When a Zn atom (bonded to 4 O; to 5 O without the defect; 3.69 Å from the defect) at an O vacancy with one H 3.0 Å away (charge -1; as H on metal; the missing O was bonded to 1 In and 3 Zn; the metals nearest to the vacant site are Zn at 1.4 Å, Zn at 1.5 Å, In at 2.1 Å, Zn at 2.5 Å and Zn at 3.2 Å) in amorphous InZnO_x (In/Zn = 1/3) is calculated with r²SCAN (remark: not checked against measurements; a learned potential made the glass; it may ionize in a larger cell; metals trap two of the electrons, and in HSE06 such forms are almost never as stable as charge +1; without the cell's charged background, about 0.2 eV higher per unit of positive charge; with the core hole its sign may differ), the initial-state Zn 1s binding energy relative to the average for zinc in the defect-free film is 0.26 eV and the initial-state contribution to the Zn 1s binding energy shift, referenced to the same atom with no defect present is -0.09 eV.

When a Zn atom (bonded to 3 O; to 4 O without the defect; 3.83 Å from the defect) at interstitial H (charge -1; as a hydroxyl; nearest metals Zn at 2.4 Å, In at 2.6 Å, In at 2.6 Å, In at 2.7 Å and In at 2.9 Å) in amorphous InZnO_x (In/Zn = 5/1) is calculated with r²SCAN (remark: not checked against measurements; a learned potential made the glass; metals trap two of the electrons, and in HSE06 such forms are almost never as stable as charge +1; includes a lasting rearrangement of the glass; without the cell's charged background, about 0.2 eV higher per unit of positive charge; with the core hole its sign may differ), the initial-state Zn 1s binding energy relative to the average for zinc in the defect-free film is 0.76 eV and the initial-state contribution to the Zn 1s binding energy shift, referenced to the same atom with no defect present is 1.19 eV.

We ran r²SCAN on a Zn atom (bonded to 5 O; to 4 O without the defect; 2.87 Å from the defect) at interstitial H (charge -1; as a hydroxyl; nearest metals Ga at 2.5 Å, Zn at 2.7 Å, Ga at 2.8 Å, Zn at 2.9 Å and In at 2.9 Å) in amorphous multicomponent oxide with In, Ga and Zn cations in a mole ratio of 1:3:6 (remark: not checked against measurements; a learned potential made the glass; metals trap two of the electrons, and in HSE06 such forms are almost never as stable as charge +1; includes a lasting rearrangement of the glass; without the cell's charged background, about 0.2 eV higher per unit of positive charge; with the core hole its sign may differ) and found that its initial-state Zn 1s binding energy relative to the average for zinc in the defect-free film is -0.36 eV and its initial-state contribution to the Zn 1s binding energy shift, referenced to the same atom with no defect present is -0.13 eV.

We ran r²SCAN on a Zn atom (bonded to 4 O; 2.32 Å from the defect) at interstitial H (charge +1; as a hydroxyl; nearest metals Zn at 2.3 Å, Ga at 2.4 Å, Ga at 2.9 Å, Zn at 3.0 Å and Ga at 3.1 Å) in amorphous GaZnO_x (Ga/Zn = 2/1) (remark: not checked against measurements; a learned potential made the glass; includes a lasting rearrangement of the glass; without the cell's charged background, about 0.2 eV higher per unit of positive charge; with the core hole its sign may differ) and found that its initial-state Zn 1s binding energy relative to the average for zinc in the defect-free film is -0.10 eV and its initial-state contribution to the Zn 1s binding energy shift, referenced to the same atom with no defect present is -0.14 eV.

When a Zn atom (bonded to 4 O; 3.57 Å from the defect) at an O vacancy holding two H (charge +2; as one H on metal and a hydroxyl; the missing O was bonded to 1 In and 2 Ga; nearest metals Ga at 1.9 Å, In at 1.9 Å, Ga at 3.1 Å, Ga at 3.2 Å and Ga at 3.6 Å) in amorphous In-Ga-Zn oxide (In:Ga:Zn = 2:3:1) is calculated with r²SCAN (remark: not checked against measurements; a learned potential made the glass; includes a lasting rearrangement of the glass; without the cell's charged background, about 0.2 eV higher per unit of positive charge; with the core hole its sign may differ), the initial-state Zn 1s binding energy relative to the average for zinc in the defect-free film is -0.27 eV and the initial-state contribution to the Zn 1s binding energy shift, referenced to the same atom with no defect present is -0.19 eV.

When a Zn atom (bonded to 4 O; 3.24 Å from the defect) at an O vacancy holding one H (charge -1; as H on metal; the missing O was bonded to 2 Ga and 2 Zn; nearest metals Ga at 1.1 Å, Ga at 1.7 Å, Zn at 2.3 Å, Zn at 2.4 Å and Zn at 3.5 Å) in amorphous Ga-Zn oxide (Ga:Zn = 1:1) is calculated with r²SCAN (remark: not checked against measurements; a learned potential made the glass; metals trap two of the electrons; without the cell's charged background, about 0.2 eV higher per unit of positive charge; with the core hole its sign may differ), the initial-state Zn 1s binding energy relative to the average for zinc in the defect-free film is 0.30 eV and the initial-state contribution to the Zn 1s binding energy shift, referenced to the same atom with no defect present is 0.03 eV.

When a Zn atom (bonded to 4 O; 3.31 Å from the defect) at an O vacancy holding two H (charge 0; as two H on metals; the missing O was bonded to 4 Zn; nearest metals Zn at 1.9 Å, Zn at 1.9 Å, Zn at 1.9 Å, Zn at 2.2 Å and Ga at 3.5 Å) in amorphous multicomponent oxide with In, Ga and Zn cations in a mole ratio of 5:1:6 is calculated with r²SCAN (remark: not checked against measurements; a learned potential made the glass; with the core hole its sign may differ), the initial-state Zn 1s binding energy relative to the average for zinc in the defect-free film is 0.00 eV and the initial-state contribution to the Zn 1s binding energy shift, referenced to the same atom with no defect present is -0.19 eV.

We ran r²SCAN on a Zn atom (bonded to 4 O; 3.59 Å from the defect) at an O vacancy with one H 2.2 Å away (charge -1; as H on metal; the missing O was bonded to 2 In and 1 Zn; the metals nearest to the vacant site are Zn at 1.7 Å, In at 1.7 Å, In at 1.9 Å, Zn at 3.1 Å and Zn at 3.5 Å) in amorphous In-Zn oxide (In:Zn = 1:1) (remark: not checked against measurements; a learned potential made the glass; it may ionize in a larger cell; metals trap two of the electrons, and in HSE06 such forms are almost never as stable as charge +1; without the cell's charged background, about 0.2 eV higher per unit of positive charge; with the core hole its sign may differ) and found that its initial-state Zn 1s binding energy relative to the average for zinc in the defect-free film is 0.03 eV and its initial-state contribution to the Zn 1s binding energy shift, referenced to the same atom with no defect present is -0.06 eV.

We ran r²SCAN on a Zn atom (bonded to 4 O; 2.43 Å from the defect) at interstitial H (charge -1; as a hydroxyl; nearest metals Zn at 2.3 Å, Zn at 2.4 Å, In at 3.0 Å, Ga at 3.0 Å and In at 3.0 Å) in amorphous InGaZnO4 (cooled at 270 K/ps) (remark: not checked against measurements; a learned potential made the glass; metals trap two of the electrons, and in HSE06 such forms are almost never as stable as charge +1; without the cell's charged background, about 0.2 eV higher per unit of positive charge; with the core hole its sign may differ) and found that its initial-state Zn 1s binding energy relative to the average for zinc in the defect-free film is 0.13 eV and its initial-state contribution to the Zn 1s binding energy shift, referenced to the same atom with no defect present is 0.03 eV.

When a Zn atom (bonded to 3 O and 1 H; to 4 O without the defect; 2.09 Å from the defect) at an O vacancy holding one H (charge +1; as H on metal; the missing O was bonded to 4 Zn; nearest metals Zn at 1.9 Å, Zn at 2.0 Å, Zn at 2.1 Å, Zn at 2.1 Å and Zn at 3.5 Å) in amorphous InZnO_x (In/Zn = 1/5) is calculated with r²SCAN (remark: not checked against measurements; a learned potential made the glass; without the cell's charged background, about 0.2 eV higher per unit of positive charge; with the core hole its sign may differ), the initial-state Zn 1s binding energy relative to the average for zinc in the defect-free film is 0.96 eV and the initial-state contribution to the Zn 1s binding energy shift, referenced to the same atom with no defect present is 0.86 eV.

We ran r²SCAN on a Zn atom (bonded to 4 O; 3.52 Å from the defect) at an O vacancy holding one H (charge -1; as H on metal; the missing O was bonded to 2 In and 2 Zn; nearest metals In at 2.0 Å, Zn at 2.0 Å, In at 2.1 Å, Zn at 2.3 Å and Ga at 3.4 Å) in amorphous In-Ga-Zn oxide (In:Ga:Zn = 2:1:2) (remark: not checked against measurements; a learned potential made the glass; it may ionize in a larger cell; metals trap two of the electrons, and in HSE06 such forms are almost never as stable as charge +1; without the cell's charged background, about 0.2 eV higher per unit of positive charge; with the core hole its sign may differ) and found that its initial-state Zn 1s binding energy relative to the average for zinc in the defect-free film is 0.04 eV and its initial-state contribution to the Zn 1s binding energy shift, referenced to the same atom with no defect present is -0.30 eV.

We ran r²SCAN on a Zn atom (bonded to 4 O; 3.83 Å from the defect) at an O vacancy (charge +2; the missing O was bonded to 1 Ga and 2 Zn; nearest metals Zn at 2.2 Å, Zn at 2.3 Å, Ga at 2.7 Å, Ga at 3.1 Å and Zn at 3.3 Å) in amorphous Ga-Zn oxide (Ga:Zn = 1:5) (remark: not checked against measurements; a learned potential made the glass; includes a lasting rearrangement of the glass; without the cell's charged background, about 0.2 eV higher per unit of positive charge; with the core hole its sign may differ) and found that its initial-state Zn 1s binding energy relative to the average for zinc in the defect-free film is -0.11 eV and its initial-state contribution to the Zn 1s binding energy shift, referenced to the same atom with no defect present is -0.08 eV.

When a Zn atom (bonded to 4 O; 3.59 Å from the defect) at interstitial H (charge -1; as a hydroxyl; nearest metals Zn at 2.3 Å, Zn at 2.4 Å, In at 2.8 Å, Zn at 3.0 Å and In at 3.0 Å) in amorphous InZnO_x (In/Zn = 1/2) is calculated with r²SCAN (remark: not checked against measurements; a learned potential made the glass; it may ionize in a larger cell; metals trap two of the electrons, and in HSE06 such forms are almost never as stable as charge +1; without the cell's charged background, about 0.2 eV higher per unit of positive charge; with the core hole its sign may differ), the initial-state Zn 1s binding energy relative to the average for zinc in the defect-free film is -0.22 eV and the initial-state contribution to the Zn 1s binding energy shift, referenced to the same atom with no defect present is -0.01 eV.

When a Zn atom (bonded to 3 O; to 4 O without the defect; 3.83 Å from the defect) at an O vacancy (charge 0; the missing O was bonded to 1 Ga and 3 Zn; nearest metals Zn at 1.4 Å, Zn at 1.8 Å, Zn at 1.8 Å, Ga at 3.2 Å and Zn at 3.2 Å) in amorphous GaZnO_x (Ga/Zn = 1/2) is calculated with r²SCAN (remark: not checked against measurements; a learned potential made the glass; includes a lasting rearrangement of the glass; with the core hole its sign may differ), the initial-state Zn 1s binding energy relative to the average for zinc in the defect-free film is 0.51 eV and the initial-state contribution to the Zn 1s binding energy shift, referenced to the same atom with no defect present is 0.49 eV.

We ran r²SCAN on a Zn atom (bonded to 4 O; to 5 O without the defect; 3.58 Å from the defect) at interstitial H (charge -1; as H on metal; nearest metals In at 2.0 Å, In at 2.1 Å, In at 2.8 Å, In at 3.0 Å and Zn at 3.0 Å) in amorphous InZnO_x (In/Zn = 2/1) (remark: not checked against measurements; a learned potential made the glass; usually not the lowest form at this charge; includes a lasting rearrangement of the glass; without the cell's charged background, about 0.2 eV higher per unit of positive charge; with the core hole its sign may differ) and found that its initial-state Zn 1s binding energy relative to the average for zinc in the defect-free film is 0.27 eV and its initial-state contribution to the Zn 1s binding energy shift, referenced to the same atom with no defect present is 0.29 eV.

We ran r²SCAN on a Zn atom (bonded to 4 O; 3.86 Å from the defect) at an O vacancy holding one H (charge +1; as H on metal; the missing O was bonded to 3 In and 1 Zn; nearest metals In at 2.0 Å, In at 2.1 Å, Zn at 2.5 Å, In at 2.6 Å and Zn at 3.2 Å) in amorphous multicomponent oxide with In, Ga and Zn cations in a mole ratio of 2:1:3 (remark: not checked against measurements; a learned potential made the glass; without the cell's charged background, about 0.2 eV higher per unit of positive charge; with the core hole its sign may differ) and found that its initial-state Zn 1s binding energy relative to the average for zinc in the defect-free film is -0.14 eV and its initial-state contribution to the Zn 1s binding energy shift, referenced to the same atom with no defect present is 0.04 eV.

We ran r²SCAN on a Zn atom (neighbours O at 1.92, 2.00 and 2.02 Å; H at 1.67 Å; nearest metal Zn at 2.86 Å; 1.67 Å from the defect) at interstitial H (charge -1; as H on metal; nearest metals Zn at 1.7 Å, In at 2.0 Å, Zn at 2.8 Å, In at 3.3 Å and Zn at 3.4 Å) in amorphous multicomponent oxide with In, Ga and Zn cations in a mole ratio of 1:1:4 (remark: not checked against measurements; a learned potential made the glass; usually not the lowest form at this charge; without the cell's charged background, about 0.2 eV higher per unit of positive charge; with the core hole its sign may differ) and found that its initial-state Zn 1s binding energy relative to the average for zinc in the defect-free film is 0.53 eV and its initial-state contribution to the Zn 1s binding energy shift, referenced to the same atom with no defect present is -0.02 eV.

We ran r²SCAN on a Zn atom (bonded to 4 O; 3.80 Å from the defect) at an O vacancy holding one H (charge -1; as H on metal; the missing O was bonded to 2 In, 1 Ga and 1 Zn; nearest metals Ga at 2.1 Å, In at 2.1 Å, Zn at 2.5 Å, In at 2.5 Å and In at 3.6 Å) in amorphous In-Ga-Zn oxide (In:Ga:Zn = 3:2:1) (remark: not checked against measurements; a learned potential made the glass; metals trap two of the electrons, and in HSE06 such forms are almost never as stable as charge +1; includes a lasting rearrangement of the glass; without the cell's charged background, about 0.2 eV higher per unit of positive charge; with the core hole its sign may differ) and found that its initial-state Zn 1s binding energy relative to the average for zinc in the defect-free film is 0.12 eV and its initial-state contribution to the Zn 1s binding energy shift, referenced to the same atom with no defect present is 0.02 eV.

When a Zn atom (bonded to 3 O; to 4 O without the defect; 1.80 Å from the defect) at an O vacancy (charge 0; the missing O was bonded to 1 In, 2 Ga and 1 Zn; nearest metals Ga at 1.5 Å, Zn at 1.8 Å, In at 2.3 Å, Ga at 2.8 Å and Zn at 3.1 Å) in amorphous multicomponent oxide with In, Ga and Zn cations in a mole ratio of 1:4:1 is calculated with r²SCAN (remark: not checked against measurements; a learned potential made the glass; with the core hole its sign may differ), the initial-state Zn 1s binding energy relative to the average for zinc in the defect-free film is 0.15 eV and the initial-state contribution to the Zn 1s binding energy shift, referenced to the same atom with no defect present is 0.53 eV.